Simulation summary

crystal	case	theory	remark	result
the aqueous cleavage of the Si-Ge bond of Si(OSiH3)(GeH3)2-GeH3 (a cluster model of SiGe under its native oxide) by water	3 further explicit waters, in pure water, direct path with no adduct	ωB97M-V/SMD//B3LYP-D4	this method missed its lab check	electronic energy ΔE of the prereaction complex referenced to the free reactants -30.3 kJ mol⁻¹; electronic energy of the first transition state relative to the separated reactants (Si-O forms, Si-Ge breaks and H transfer) 40.8 kJ/mol; relative electronic energy of the bond-cleaved intermediate with a new group on the central atom (separated reactants as zero) 25.9 kJ mol⁻¹; electronic energy of the transition state involving 2 hydrogen transfers (TS2) referenced to the infinitely separated reactants 41.3 kJ mol⁻¹; electronic energy of the product complex relative to the isolated reactants -101.6 kJ mol⁻¹
the aqueous cleavage of the Si-Ge bond of SiH(GeH3)(OH)-GeH3 (a cluster model of SiGe) by HF	3 further explicit waters, etchant at 1 mol/L, associative path	ωB97M-V/SMD//B3LYP-D4	this method missed its lab check	electronic energy ΔE of the prereaction complex referenced to the free reactants -37.6 kJ mol⁻¹; electronic energy of the first saddle point (Si–F bond making with 2 H transfers) relative to the separated-reactant asymptote 2.1 kJ mol⁻¹; electronic energy change from the separated reactants to the first intermediate (adduct) -7.5 kJ mol⁻¹; TS2 electronic energy (Si-Ge bond breaks, vs. free reactants) 10.1 kJ mol⁻¹; electronic energy of the bond-cleaved second intermediate (new substituent at the center) measured from the reactants at infinite separation 3.1 kJ mol⁻¹; third transition-state electronic energy for 2 hydrogen transfers, referenced to infinitely separated reactants 17.1 kJ mol⁻¹
the aqueous cleavage of the Ga-N bond of Ga(OH)2(H2O)-NHGa(OH)2(H2O) (a cluster model of GaN) by HF2⁻	3 further explicit waters, etchant at 1 mol/L, a path on which the metal first binds the new group	ωB97M-V/SMD//B3LYP-D4	this method missed its lab check; includes the metal's uptake of water; the metal may hold too few waters; forms with a further bridge, which can be much lower, were left out	electronic energy ΔE of the prereaction complex referenced to the free reactants -83.8 kJ mol⁻¹; electronic energy of TS1 (Ga–F bond formation) relative to the isolated reactants -56.5 kJ mol⁻¹; electronic energy change from the separated reactants to the first intermediate (metal bearing a new group other than water, bond still intact) -90.0 kJ mol⁻¹; electronic energy of the second transition state relative to the separated reactants (Ga-F forms and 2 H transfers) -82.0 kJ/mol; electronic energy change from separated reactants to the second intermediate, in which the metal has gained a ligand other than water and the bond is still intact -125.9 kJ mol⁻¹; electronic energy ΔE of the third TS (rupture of the Ga–N bond) measured from the isolated reactants -53.8 kJ mol⁻¹
oxidation of the Si-Si bond in the silicon cluster model SiH₂(SiH₃)-SiH₃ by aqueous H₂O₂/NH₃	3 further explicit waters, etchant at 1 mol/L, its parts already together, multistep oxidation	ωB97M-V/SMD//B3LYP-D4	this method missed its lab check	electronic energy ΔE of the prereaction complex referenced to the free reactants -23.7 kJ mol⁻¹; electronic energy of TS1 (Si–O bond formation and H transfer) relative to the separated reactants 0.2 kJ mol⁻¹; E_el(adduct intermediate) − E_el(separated reactants) -6.8 kJ mol⁻¹; electronic energy of the second transition state relative to the separated reactants (Si-O forms, Si-Si breaks and O-O breaks) 27.4 kJ/mol; electronic energy of the product complex relative to the isolated reactants -528.2 kJ mol⁻¹
reaction in water in which the HO₂⁻ anion oxidizes the Ge–H bond of the Ge cluster model GeH(GeH₃)₂-H	no further explicit waters, etchant at 1 mol/L, one-step oxidation	ωB97M-V/SMD//B3LYP-D4	this method missed its lab check; with so few waters the separated reactants lie too high, so the etchant seems too reactive	electronic energy ΔE of the prereaction complex referenced to the free reactants -13.7 kJ mol⁻¹; electronic energy of the product complex relative to the isolated reactants -384.4 kJ mol⁻¹
the aqueous cleavage of the Ge-F bond of [GeF5-F]²⁻ by acid hydrolysis with H3O⁺	3 further explicit waters, etchant at 1 mol/L, dissociative path	ωB97M-V/SMD//B3LYP-D4	this method missed its lab check	electronic energy ΔE of the prereaction complex referenced to the free reactants -65.0 kJ mol⁻¹; electronic energy of the first transition state relative to the separated reactants (Ge-F breaks and H transfer) 7.3 kJ/mol; electronic energy of the intermediate relative to the separated reactants (with the bond broken and nothing in its place) 5.1 kJ/mol; electronic energy of the second transition state (formation of the Ge–O bond) with respect to the isolated reactants 10.0 kJ mol⁻¹; electronic energy of the product complex relative to the isolated reactants -50.7 kJ mol⁻¹
aqueous cleavage of the Si-C bond of Si(OH)3-CH2NH2 (a cluster model of a low-k film, as made or after a plasma) by acid hydrolysis with H3O⁺	3 further explicit waters, etchant at 1 mol/L, associative path	ωB97M-V/SMD//B3LYP-D4	this method missed its lab check	electronic energy ΔE of the prereaction complex referenced to the free reactants -122.1 kJ mol⁻¹; electronic energy of TS1 (Si–O bond formation) relative to the isolated reactants -86.3 kJ mol⁻¹; E_el(adduct intermediate) − E_el(separated reactants) -89.1 kJ mol⁻¹; TS2 electronic energy referenced to the free reactants (Si-C bond-breaking step involving 2 H transfers) 41.0 kJ mol⁻¹; electronic energy of the product complex relative to the isolated reactants -228.6 kJ mol⁻¹
rupture of the Si–N linkage of Si(NH₂)₂F–NHSiH₃ (a molecular model of silicon nitride) on reaction with the F⁻ ion in water	2 further explicit waters, etchant at 1 mol/L, associative path	ωB97M-V/SMD//B3LYP-D4	this method missed its lab check	electronic energy ΔE of the prereaction complex referenced to the free reactants -42.0 kJ mol⁻¹; electronic energy of TS1 (Si–O bond formation and H transfer) relative to the separated reactants 2.0 kJ mol⁻¹; electronic energy change from the separated reactants to the first intermediate (adduct) -24.2 kJ mol⁻¹; electronic energy of the transition state involving 2 hydrogen transfers (TS2) referenced to the infinitely separated reactants -7.9 kJ mol⁻¹; E_elec rel. to isolated reactants (2nd intermediate, adduct) -93.7 kJ mol⁻¹; electronic energy of TS3 (Si–F bond formation) relative to separated reactants -20.2 kJ mol⁻¹
aqueous-phase reaction of the [B(OH)₃-F]⁻ anion with water to break the B-F bond	3 further explicit waters, in pure water, dissociative path	ωB97M-V/SMD//B3LYP-D4	this method missed its lab check	electronic energy ΔE of the prereaction complex referenced to the free reactants -45.3 kJ mol⁻¹; electronic energy of the first transition state relative to the separated reactants (B-F breaks) -14.1 kJ/mol; electronic energy of the intermediate relative to the separated reactants (with the bond broken and nothing in its place) -44.7 kJ/mol; electronic energy of the second transition state (formation of the B–O bond) with respect to the isolated reactants -11.9 kJ mol⁻¹; electronic energy of the product complex relative to the isolated reactants -10.0 kJ mol⁻¹
aqueous Si-F bond hydrolysis in the halogen-etched Si model cluster SiH₂(SiH₃)-F	3 further explicit waters, in pure water, associative path	ωB97M-V/SMD//B3LYP-D4	this method missed its lab check	electronic energy ΔE of the prereaction complex referenced to the free reactants -26.1 kJ mol⁻¹; electronic energy change from the separated reactants to the first intermediate (adduct) -28.8 kJ mol⁻¹; electronic energy of the transition state involving 2 hydrogen transfers (TS2) referenced to the infinitely separated reactants 16.7 kJ mol⁻¹; E_elec rel. to isolated reactants (2nd intermediate, adduct) 18.7 kJ mol⁻¹; electronic energy of the third transition state relative to the separated reactants (Si-F breaks and 2 H transfers) 20.2 kJ/mol; electronic energy of the product complex relative to the isolated reactants -9.0 kJ mol⁻¹
wet chemical oxidation of the In-P bond in InP (cluster model InCl₂(H₂O)-PH₂) by aqueous Br₂	3 further explicit waters, etchant at 1 mol/L, multistep oxidation	ωB97M-V/SMD//B3LYP-D4	this method missed its lab check; includes the metal's uptake of water; the metal may hold too few waters	electronic energy ΔE of the prereaction complex referenced to the free reactants -50.9 kJ mol⁻¹; electronic energy of the intermediate relative to the separated reactants (with the bond whole and no new group other than water on the metal after the oxidant has split) -246.2 kJ/mol; electronic energy of the product complex relative to the isolated reactants -301.5 kJ mol⁻¹
aqueous cleavage of the Si-O bond of Si(OH)-O at a bridgehead of the cage Si(OSiH2O)3SiH (a cluster model of SiO2) by HF2⁻	3 further explicit waters, etchant at 1 mol/L, associative path	ωB97M-V/SMD//B3LYP-D4	this method missed its lab check	electronic energy ΔE of the prereaction complex referenced to the free reactants -51.1 kJ mol⁻¹; electronic energy of TS1 (Si–F bond formation) relative to the isolated reactants -29.2 kJ mol⁻¹; E_el(adduct intermediate) − E_el(separated reactants) -50.1 kJ mol⁻¹; relative electronic energy of transition state 2 (Si-O scission and H transfer, separated reactants as zero) -37.2 kJ mol⁻¹; electronic energy of the product complex relative to the isolated reactants -55.7 kJ mol⁻¹